Computed values

Within r2SCAN+rVV10, a substrate-free alpha-Al₂O₃ film (R3̄c corundum) with (101̄0) orientation and 12 layers of cations (Miller indices refer to a 4.8 × 4.8 × 13.0 Å cell, 2 O per 62 Å² cell on each surface replaced by 2 Cl each) (remark: not checked against measurements) is found to have a mean bond length in cation layer 1 (counted from the surface, mean of both faces) of 1.904 Å, a mean bond length in cation layer 2 (counted from the surface, mean of both faces) of 1.884 Å, a mean bond length in cation layer 3 (counted from the surface, mean of both faces) of 1.893 Å, a mean bond length in cation layer 4 (counted from the surface, mean of both faces) of 1.898 Å, a mean bond length in cation layer 5 (counted from the surface, mean of both faces) of 1.900 Å and a mean bond length in cation layer 6 (counted from the surface, mean of both faces) of 1.898 Å. Li on Ga's site next to interstitial Li in wurtzite GaN (P63mc) (charge -1) was studied in r2SCAN, where its Bader charge of Ga (one atom 3.3 Å from the defect's centre) equals 1.61 e, its Bader charge of Ga (mean over 2 atoms 3.7 Å from the defect's centre) equals 1.61 e, its Bader charge of Ga (one atom 3.8 Å from the defect's centre) equals 1.61 e and its Bader charge of Ga (one atom 3.9 Å from the defect's centre) equals 1.60 e. Within transition-state theory on RPBE//r2SCAN+rVV10, the reaction SiH2(g) + Cl* → SiH2Cl* (insertion in a surface bond) at a surface Sn atom next to Ge on Cl-covered Ge(001)-2×1 (2.56 nm² cell) (remark: not checked against measurements; a lower path may exist) is found to have a log10 of the rate constant of crossing the barrier in s⁻¹ (from the adsorbed state, 300 °C) of 9.2, a log10 of the rate constant of crossing the barrier in s⁻¹ (from the adsorbed state, 400 °C) of 9.7 and a log10 of the rate constant of crossing the barrier in s⁻¹ (from the adsorbed state, 500 °C) of 10.0. The Zn_Al-Zr_Al complex in AlN (charge -1, spin 1/2, about Cs symmetry, nucleus: Al with 4 N at 1.84 to 1.90 Å, 3.26 Å from the atom with the most spin, mean of 2 alike) was studied in DD-PBE0 on HSE06 geometries (remark: the isotropic part lacks core polarization), where its isotropic ²⁷Al hyperfine coupling a equals 14.1 MHz and its axial ²⁷Al hyperfine coupling b (A∥ = a + 2b) equals 1.17 MHz. CH₃CH₂I* → CH₃CHI* + H* on acac-precovered Mo(110) (2.3 acac/nm²) (1.75 nm² cell, acac: acetylacetonate) was studied in rev-vdW-DF2 (remark: this method missed its lab check on clean surfaces' barriers; the layer has a lower arrangement that the search missed; the clean surface's value is doubtful; the clean surface's cell may differ in width), where its energy of the transition state less that on the clean surface, both relative to the gas equals 1.08 eV. Within HSE06, the Al_Ga-Fᵢ complex in InGaZnO₄ (P2/m) (ordered cations, spin moment of 2 μB in the +1 charge state and 1 μB in the 0 charge state) (remark: the same atoms are lower as another defect; the carrier changes its orbital on the way; from an extrapolated curve; such barriers missed their lab check, and real ones can be far lower) is found to have a Marcus capture barrier (electron capture at charge +1) of 0.33 eV, a classical capture barrier from the configuration-coordinate curves (hole capture at charge 0) of 0.13 eV and a Marcus capture barrier (hole capture at charge 0) of 0.14 eV. an As dangling bond (backed by one Al, one Ga and one In) with added Br near the interface of Al2O3 on As-terminated In0.5Ga0.5As(001) (0.8 Å into the In0.5Ga0.5As from interface 2, the lower As-terminated (001) face of In0.5Ga0.5As against Al2O3) was studied in HSE06 (remark: one site in one model; the passivant doesn't stay bonded at the defect; the defect moves or rebonds away from this site; this method missed its lab check), where its isotropic As-75 hyperfine coupling of the atom with the most spin (charge state -1) equals 486.6 MHz. Within PBEsol on r2SCAN geometries, vacancy-mediated migration of Hf in NbSi₂ (P6₂22) (occupying the Nb lattice site, associated with a missing Nb atom) (remark: not checked against measurements; an upper bound; activation energies built on it missed their lab check) is found to have a migration barrier (along [001]) of 4.95 eV, a upper bound on the migration barrier (in all three dimensions) of 5.16 eV and a top of the highest hop in which the guest moves (above the lowest guest-vacancy pair) of 4.22 eV. An O atom (bonded to H and C, and to Cu of the surface; donating an H bond to O) of intact adsorbed hexafluoroacetylacetone (enol) on bare Cu(100) (coverage 0.99 per nm²) was studied in PBEsol ΔSCF on r2SCAN+rVV10 geometries (remark: its lab check passed, but had no case like this), where its core-level O 1s binding energy (from the Fermi level, calibrated to one measured line) equals 532.49 eV. CO* on Al/Cu-terminated η2-CuAl(001) (b < c < a) (supercell area of 1.23 nm²) was studied in r2SCAN+rVV10//rev-vdW-DF2 (remark: not checked against measurements; the surface itself rearranges; a forced packing, past saturation), where its mean adsorption energy per adsorbate (negative if bound) (13.0 per nm²) equals -0.57 eV. An O atom (bonded to 3 In and 1 Zn; 3.35 Å from the defect) at an O vacancy (charge 0; the missing O was bonded to 2 In, 1 Ga and 1 Zn; nearest metals In at 1.7 Å, Ga at 1.8 Å, In at 2.7 Å, Zn at 2.7 Å and Ga at 3.6 Å) in amorphous indium gallium zinc oxide with an atomic ratio of In:Ga:Zn = 3:1:2 was studied in HSE06 on r2SCAN geometries (remark: such values missed their lab check; a learned potential made the glass), where its quadrupole coupling C_Q of ¹⁷O equals -2.32 MHz. the gas-phase ligand-exchange reaction MoO₂Cl₂ + SiF₄ → MoO₂ClF + SiClF₃ was studied in CCSD(T)//ωB97X-D3(BJ) (remark: not checked against measurements), where its reaction enthalpy at 298 K equals 69.0 kJ/mol. The removal of one surface atom as GeH2(g) on Si0.5Ge0.5(100)-(2×1), with one H on each dimer atom, after adsorbing 19.6 O per nm² (1.23 nm² cell) was studied in RPBE//r2SCAN+rVV10 (remark: not checked against measurements; a rebuilt layer, which a real surface needn't reach; an upper bound; one random arrangement of the alloy), where its removal energy (at the easiest site found, with any ligands taken from the surface) equals 2.20 eV. Within ωB97X-D3(BJ), the protolytic ligand exchange Ti(CH₃CH(CH₃)O)4 + HI → Ti(CH₃CH(CH₃)O)3I + CH₃CH(CH₃)OH in the gas phase is found to have a Ti-O distance (reacting bond in the first reactant) of 1.80 Å, a Ti-O Mayer bond order (reacting bond in the first reactant) of 0.97, a Hirshfeld charge on the Ti in the first reactant of 0.60 e, a H-I distance (reacting bond in the second reactant) of 1.61 Å and a H-I Mayer bond order (reacting bond in the second reactant) of 0.99. Within BEEF-vdW on rev-vdW-DF2 geometries, an ordered monolayer of the sulfonic acid C6H6O3S (R-SO3H → RSO3* + H*, R = phenyl, H* on a surface anion) on bare Ga₂O₃(010) in its β phase (packing density 1.46 molecules/nm², 1 per supercell) (remark: this kind of calculation missed its lab check; such changes were mostly too negative) is found to have a change in work function on coating (the step in the vacuum level, with no band bending) of -0.72 eV. Within HSE06 on r2SCAN geometries, an In atom (neighbours O at 2.08, 2.08, 2.21, 2.24, 2.32 and 2.45 Å; nearest metal Zn at 2.96 Å; 7.18 Å from the defect) at an O vacancy holding one H (charge 0; as H on metal; the missing O was bonded to 2 Ga and 1 Zn; nearest metals Ga at 1.5 Å, Zn at 2.0 Å, In at 3.0 Å, Zn at 3.2 Å and Zn at 3.3 Å) in amorphous indium gallium zinc oxide with an atomic ratio of In:Ga:Zn = 1:1:2 (remark: a learned potential made the glass; this form is never the stable one in HSE06) is found to have a net s spin on the atom (in its PAW sphere) of 0.002 electrons, a net p spin on the atom (in its PAW sphere) of 0.001 electrons and a net d spin on the atom (in its PAW sphere) of 0.001 electrons. Within PBEsol, an individual S atom on the (0001) surface of Ti (remark: the same calculation in r2SCAN+rVV10 missed its lab check on barriers; the program warned about an electronic state) is found to have a hopping diffusion barrier in the easiest direction of 0.244 eV. Within LAK on r2SCAN geometries, an O atom (neighbours Ga at 1.87 Å (which has 4 O), Ga at 1.98 Å (4 O), Zn at 2.05 Å (3 O), In at 2.18 Å (5 O); 2.54 Å from the defect) at an O vacancy (charge 0; the missing O was bonded to 2 In, 1 Ga and 1 Zn; nearest metals Zn at 1.7 Å, Ga at 1.7 Å, In at 2.4 Å, In at 2.4 Å and Ga at 3.3 Å) in amorphous indium gallium zinc oxide with an atomic ratio of In:Ga:Zn = 4:1:1 (remark: such values missed their lab check; a learned potential made the glass) is found to have a quadrupole coupling C_Q of ¹⁷O of 2.01 MHz and a field-gradient asymmetry η of 0.59. a zero-bias MIM junction of FE HfO₂(001) (Pca2_1) with Mo(110) on both sides (10 cation planes, electrodes of bcc Mo strained to the film lattice, abrupt interfaces and one polar domain, P referenced to centrosymmetric cubic fluorite, plane numbering from the interface P points away from) was studied in r2SCAN+rVV10 (remark: not checked against measurements), where its out-of-plane polar cation-anion offset in cation plane 2 equals 0.28 Å, its out-of-plane polar cation-anion offset in cation plane 3 equals 0.30 Å, its out-of-plane polar cation-anion offset in cation plane 4 equals 0.30 Å, its out-of-plane polar cation-anion offset in cation plane 5 equals 0.30 Å, its out-of-plane polar cation-anion offset in cation plane 6 equals 0.30 Å and its out-of-plane polar cation-anion offset in cation plane 7 equals 0.30 Å. Within r2SCAN+rVV10//rev-vdW-DF2, the reaction Hf(CpH)(NH2)CpCl* → Hf(CpH)(NH2)(Cp)* + Cl* on Hf/N-terminated HfN(100) (remark: this method puts whole depositions too far uphill) is found to have a reaction energy (each species adsorbed separately) of 0.01 eV. Within PBEsol on HSE06 geometries, an O vacancy (charge +2; 6.3 Å into the amorphous InGaZnO4 from the interface; nearest its centre are O at 2.6 Å, Ga at 2.6 Å and O at 2.7 Å) in a stack of amorphous HfO₂ on an amorphous InGaZnO₄ substrate (remark: atoms' shifts narrowly missed their lab check; one small model of the interface; includes a wider rearrangement of the stack; atoms move off their sites) is found to have an initial-state In 3d binding-energy shift caused by the defect (one atom 3.4 Å from the defect's centre) of 0.87 eV, an initial-state Zn 2p binding-energy shift caused by the defect (one atom 3.4 Å from the defect's centre) of 0.14 eV, an initial-state O 1s binding-energy shift caused by the defect (one atom 3.4 Å from the defect's centre) of 0.12 eV and an initial-state Zn 2p binding-energy shift caused by the defect (one atom 3.5 Å from the defect's centre) of 0.26 eV. Within r2SCAN, MgZnO₂ (Pmc21) with 12.5% of the Zn sites occupied by Ga (2.6×10²¹ cm⁻³) (ordered alloy, neutral dopants in a periodic supercell, undoped r2SCAN lattice parameters) (remark: not checked against measurements) is found to have a change from spin-orbit coupling in the Fermi level's depth in the band (undoped host with as many electrons in rigid bands) of -0.001 eV. Within HSE06 on r2SCAN geometries, AlSb (F-43m) at a substitutional Si doping level of 5.4×10²⁰ cm⁻³ (Sb-site dopant fraction x = 3.12%) (ordered doping with neutral centers, lattice parameters constrained to undoped r2SCAN+rVV10 values, excluding spin-orbit coupling) (remark: this method missed its lab check) is found to have a calculated change in the band gap on doping (between the host-like band edges) of -0.044 eV. Within PBEsol ΔSCF on r2SCAN+rVV10 geometries, a surface Ti atom (bonded to 5 O, and to O of the adsorbate; 0.7 Å below the adsorbate-free surface's top heavy atom) beside intact adsorbed EtCOOH on pristine (101) facet of anatase TiO₂ (at a coverage of 0.86/nm²) (remark: less sure for a transition metal in a compound) is found to have a core-level Ti 2p3/2 binding-energy shift (relative to the substrate's own line) of 0.12 eV. An O atom (bonded to 1 Ga and 2 Zn at 1.81 to 1.94 Å) in a-GaZnO (Ga:Zn = 2:1) (pristine, quenched model 4) was studied in r2SCAN (remark: such values missed their lab check; a learned potential made the glass), where its quadrupole coupling C_Q of ¹⁷O equals 5.20 MHz and its field-gradient asymmetry η equals 0.70. an N vacancy with added 2 H near the interface of Al2O3 on Al0.25Ga0.75N(0001) (1.5 Å into the Al0.25Ga0.75N from interface 1, the Ga face, (0001), of Al0.25Ga0.75N against Al2O3) was studied in HISS (remark: one site in one model; a metastable level in HSE06; the same calculation in HSE06 missed its lab check), where its transition level above valence band of Al0.25Ga0.75N (+1/0) equals 3.90 eV and its transition level above valence band of Al0.25Ga0.75N (0/-1) equals 3.23 eV. Within LAK on r2SCAN geometries, an O atom (bonded to 4 In; to 3 In without the defect; 2.65 Å from the defect) at interstitial H (charge -1; as a hydroxyl; nearest metals In at 2.6 Å, In at 2.7 Å, In at 2.7 Å, In at 2.9 Å and In at 3.5 Å) in In₂O₃ with an amorphous structure (remark: such values missed their lab check; a learned potential made the glass; it may ionize in a larger cell; metals trap two of the electrons, and in HSE06 such forms are almost never as stable as charge +1; includes a lasting rearrangement of the glass) is found to have a quadrupole coupling C_Q of ¹⁷O of -1.95 MHz. gas-phase MgH(NiPr₂) fragmenting into Mg(NiPr₂) and atomic hydrogen was studied in CCSD(T)//ωB97X-D3(BJ) (remark: not checked against measurements), where its bond dissociation energy at 0 K equals 3.03 eV. gaseous Sn(vinyl)2 (name: divinyltin) was studied in binary-encounter-Bethe (BEB) theory on G0W0 levels//ωB97X-D3(BJ) (remark: not checked against measurements), where its total electron-impact ionization cross section at 10 eV equals 0.515 Å², its total electron-impact ionization cross section at 12 eV equals 1.85 Å², its total electron-impact ionization cross section at 15 eV equals 3.94 Å², its total electron-impact ionization cross section at 20 eV equals 7.47 Å², its total electron-impact ionization cross section at 30 eV equals 12.1 Å² and its total electron-impact ionization cross section at 50 eV equals 15.2 Å². Within HSE06 ΔSCF on r2SCAN+rVV10 geometries, a C atom (in CHO2; bonded to H and 2 O) of reacted HCOOH (split into CHO2 (on Y) and H (on O)) on hydroxylated (111) surface of bixbyite-type Y₂O₃ with a bridging OH coverage of 3.1 nm⁻² (at a coverage of 0.52/nm²) (remark: not checked against measurements; other products may be lower; less sure, as electrons probably drifted into a level that the hole pulls down) is found to have a core-level C 1s binding-energy shift (relative to C bonded to H and 2 O in gaseous HCOOH) of -2.89 eV. The N_O defect in hexagonal La₂O₃ (P3̄m1) (Q = -1, at an O site with 4 nearest neighbours, C3v point symmetry) was studied in RPBE at r2SCAN's lattice, where its mean distance from N to 4 La neighbours (for the defect's N) equals 2.339 Å. Within r2SCAN, an O atom (bonded to 3 In and 1 Ga at 1.94 to 2.41 Å) in amorphous indium gallium zinc oxide with an atomic ratio of In:Ga:Zn = 3:1:1 (pristine, quenched model 8) (remark: such values missed their lab check; a learned potential made the glass; the sign means little, as η is near 1) is found to have a quadrupole coupling C_Q of ¹⁷O of 1.79 MHz and a field-gradient asymmetry η of 0.94.